Simulation summary

ordered Cd0.25Hg0.5Zn0.25Te (P-4m2) was studied in DFT-PBEsol, where its bulk modulus equals 43 GPa.
Sc2Ru3Ir (R-3m) was studied in DFT (LDA), where its theoretical band gap equals 0.00 eV.